Simulation summary

Within RPBE//rev-vdW-DF2, [Al(N(CH3)2)2(Me-amd)] adsorbed on a (110)-oriented RhAl substrate with a mixed Al/Rh terminating layer (Me-amd: N,N'-dimethylacetamidinate) (remark: the same calculation in rev-vdW-DF2 missed its lab check) is found to have an adsorption energy E_ads (negative = bound) of -0.14 eV and a ΔE_form (ref. Al(s), CH4(g), NH3(g), H2(g)) of 8.59 eV.

hexagonal YPtAs (space group P63/mmc, No. 194) (r2SCAN structure) was studied in r2SCAN+SOC, where its ρλ along the a axis at constant λ equals 41.3 ×10⁻¹⁶ Ω m², its ρ₀λ product along c (constant mean free path approximation) equals 20.8 ×10⁻¹⁶ Ω m² and its ρ×λ figure of merit (constant mean free path, from the isotropic average of the conductivity tensor) equals 31.1 ×10⁻¹⁶ Ω m².

a Si3≡Si• dangling bond near the HfO2/Si(001) interface (0.7 Å into the Si from interface 2, the lower (001) face of Si against HfO2, total charge 0, reaction: Si• + NH3 → Si-NH2 + H) was studied in RPBE (remark: one path at one site in one model; the released atom ends up bonded, not free; more than one step, with one saddle converged; not checked against measurements), where its Ea (forward) equals 1.06 eV and its reverse reaction barrier equals 1.15 eV.

Within rev-vdW-DF2, splitting of chemisorbed W(CH2) into a tungsten adatom and adsorbed CH2 on W(110) (remark: this method puts whole depositions too far uphill) is found to have a ΔE_rxn (species adsorbed separately) of -0.39 eV.

Within transition-state theory on HSE06-D3(BJ)//r2SCAN+rVV10, dichlorobis(cyclopentadienyl)hafnium adsorbed on amorphous Si3N4, surface groups: 4.3 NH2/nm² + 4.3 NH/nm² (1.16 nm² cell) (remark: not checked against measurements; one patch of a glass that a learned potential made; the reference surface relaxed to a lower form; the slab has a lower form) is found to have an activation energy of non-dissociative desorption at 250 °C (Arrhenius) of 1.01 eV, a log10(k_des/s⁻¹) for molecular desorption at 150 °C of 5.7, a log10(k_des/s⁻¹) for molecular desorption at 250 °C of 8.1, a log10(k_des/s⁻¹) for molecular desorption at 350 °C of 9.6 and a log10(k_des/s⁻¹) for molecular desorption at 450 °C of 10.7.

One triplet O2 molecule in fluorosilicate glass (SiOF) with 7% F (modelled as Si36F8O68) (at one cell's bottleneck, in a ring of 8 Si and 8 O atoms, centred 2.46 Å from the nearest atom of the undisturbed glass, closest contact O to O 2.63 Å) was studied in PBE0-D3(BJ) on r2SCAN+rVV10 geometries (remark: not checked against measurements; the glass is a bond-switching model; the search can miss sites where the gas takes an electron or reacts; the top is approximate, as no saddle converged), where its overall permeation barrier along the optimal minimum-energy path (MEP) through the glass, referenced to the isolated gas species equals 0.27 eV and its overall diffusion barrier along the optimal minimum-energy path (MEP) through the glass, referenced to the lowest-energy site equals 0.48 eV.

Within r2SCAN+rVV10, ZnEt2 adsorbed on bare TiN(100) (coverage 0.56 per nm², intact) is found to have a closest bonding distance of adsorbate Zn to surface N of 2.07 Å and a largest-magnitude change in Zn-C bond length on adsorption (signed) of 0.068 Å.

the gas-phase reaction HfCp2(NH2)2 → HfCp2(NH2) + NH2 was studied in PBE0-D3(BJ), where its d_reactant(Hf-N), leaving ligand equals 2.066 Å, its total WMBO to the leaving ligand equals 0.98, its relaxed bond stiffness (inverse compliance) of the bond being cleaved equals 263 N/m, its Q_Bader(L), L = leaving ligand, reactant geometry equals -0.63 e and its vertical bond dissociation energy, electronic energy only equals 407 kJ mol⁻¹.

Within r2SCAN+rVV10, polar orthorhombic (Pca21) ZrO2 with Y on 3.12% of the cation sites and F on 1.56% of the anion sites (stress-free, one quasi-random Zr31YO63F cell, uniform polarization reversal through the tetragonal structure) is found to have a mean displacement of the anion sublattice relative to the cation sublattice of 0.569 Å and an effective charge of an anion over its travel of -1.93 e.

The band of the bend of OH bonded to two Hf (the 3rd highest in wavenumber of 3 such; one mode per cell) at the reacting site after the step O-H* + MoO2Cl2 → O-MoO2Cl* + HCl on hydroxyl-terminated monoclinic HfO2(-111) with 2.3 terminal and 2.3 bridged OH per nm² (1.3 nm² cell) was studied in rev-vdW-DF2 (remark: not checked against measurements; the product may have lower forms), where its IR intensity per cell with the field normal to the surface equals 9.9 km/mol.

Within RPBE-D3//r2SCAN+rVV10, atomic O adsorbed on fluorinated monoclinic ZrO2(001), with 7.5 bridging F per nm² (coverage 0.93 per nm²) (remark: not checked against measurements) is found to have an adsorption energy (negative if bound) of -1.85 eV and an E(adsorbate/surface) − E(surface) − ½E(O2) of 1.05 eV.

A PKA on the O sublattice of silica (α-quartz structure, bonded to 2 Si, 180-atom cell at 0 K, kicked along [-0.37 -0.63 1 -0.83], 23° from pointing at a bonded neighbour, on a line that passes 0.6 Å from the Si atom 1.5 Å ahead, one trajectory after a recoil of 35.7 eV) was studied in RPBE on r2SCAN geometries (remark: not checked against measurements), where its E_stored (relaxed defect configuration) equals 5.16 eV.

The reaction Zr* + 4 F* + 4 CH4(g) → Zr vacancy + Zr(CH3)4(g) + 4 HF(g) at a top Zr atom (originally bonded to 6 F) on β-ZrF4 (-111) facet (1.80 nm² cell) was studied in ωB97M-V//r2SCAN+rVV10 (remark: r2SCAN+rVV10 missed its lab check on which materials etch), where its overall reaction energy, normalised to the number of atoms removed equals 12.58 eV.

An S atom (in C6H13S; bonded to C, and to 3 Ru of the surface) of reacted HexSH (split into C6H13S (on Ru) and H (on Ru)) on adsorbate-free Ru(0001) (coverage 0.99 per nm²) was studied in r2SCAN+rVV10 (remark: other products may be lower), where its length of the S–C bond equals 1.85 Å, its length of the shortest bond from sulfur to surface ruthenium equals 2.28 Å, its longest adsorbate–surface S–Ru bond equals 2.31 Å and its height relative to the topmost heavy atom of the surface before adsorption equals 1.7 Å.

Cu on Si's site in zinc-blende SiGe (space group F-43m) (an ordered alloy, charge -2, spin 1/2, about Cs symmetry, nucleus: Cu with 4 Ge at 2.32 to 2.36 Å, part of the defect, 2.36 Å from the atom with the most spin) was studied in DD-PBE0 on HSE06 geometries (remark: not checked against measurements), where its ⁶³Cu quadrupole coupling constant CQ equals -36.3 MHz.

SiGe (F-43m) with C on 6.25% of the Ge sites (1.5×10²¹ cm⁻³) (ordered alloy, periodic array of neutral dopants, at the undoped r2SCAN lattice, no spin-orbit coupling) was studied in LAK on r2SCAN geometries (remark: not checked against measurements), where its doping-induced valence band edge shift (aligned at the host cores) equals -0.024 eV, its VBM spectral weight equals 92 %, its carbon character of the valence band edge equals 2.3 %, its CBM shift upon doping, with host-core alignment equals -0.042 eV, its spectral weight retained by the conduction band edge equals 93 % and its carbon character of the conduction band edge equals 2.2 %.